Q: What does DFT-HSE06 give for the (110) surface plane of TiPt2Al (space group P4/mmm, tetragonal) (6.0 Å thick film)?
A: The work function Φ is 4.53 eV.

Q: What does DFT-HSE06 give for the (10-10) surface plane of IrAl6Si2 (space group P-62m, hexagonal) (11.5 Å thick film) (remark: doubtful)?
A: The work function Φ is 3.56 eV.

Q: What does r²SCAN-L give for the (110) surface plane of NbNi2Zn3 (space group P4/mmm, tetragonal) (8.1 Å thick film)?
A: The work function Φ is 4.43 eV.

Q: What does HSEsol give for the (001) surface of BaIrAs2 (space group Cmcm) (9.0 Å film)?
A: The work function Φ is 3.48 eV.

Task: estimate the WC result for the (100) surface plane of SrMg2PtIn (space group I4mm, tetragonal) (13.1 Å thick film).
Answer: work function Φ 3.34 eV

Q: What does DFT-PBEsol give for the (010) surface plane of TiNiCu2 (space group P21/m, monoclinic) (7.5 Å thick film)?
A: The work function Φ is 4.20 eV.

Q: What does DFT-HSE06 give for the (101) surface of TiTa2Ru5Al2 (space group P4/mmm) (12.1 Å film)?
A: The work function Φ is 3.92 eV.

Q: What does r²SCAN+D3(BJ) give for the (110) surface plane of Zr2PdAl (space group P4/mmm, tetragonal) (4.2 Å thick film)?
A: The work function Φ is 3.75 eV.

Task: estimate the DFT-PBEsol result for the (11-20) surface plane of TiCuAl (space group P-6m2, hexagonal) (8.4 Å thick film).
Answer: work function Φ 4.49 eV

Q: What does DFT-r2SCAN give for the (110) surface plane of PtCuAl (space group F-43m, cubic) (8.2 Å thick film)?
A: The work function Φ is 4.56 eV.

Task: estimate the r²SCAN-L result for a slab model of the (0001) surface of Ca3Mg4Y2 (film thickness ~10 Å, plane indexed on the ordered lattice, Na replacing the outermost Ca atoms).
Answer: work function Φ 2.69 eV

Q: What does vdW-DF-cx give for the (110) surface of ScAgZn2 (space group Fm-3m) (18.0 Å film)?
A: The work function Φ is 4.04 eV.